- cubic perovskite silver tantalate: r2SCAN+D3(BJ) calculated smallest direct gap 2.677 eV
- tetragonal BeZnGe2As4 (I-42m, #121), at the lattice parameters of BeZnSn2As4: HSE06 calculated smallest direct gap 0.242 eV